Calculated properties

According to BEEF-vdW, tetragonal ordered Pt3Al0.25Ga0.75 (space group P-42m, no. 111) (remark: doubtful: it includes the strain energy of another functional's geometry) has an energy of mixing from Pt3Al and Pt3Ga in the I4/mcm structure of -0.213 meV/atom.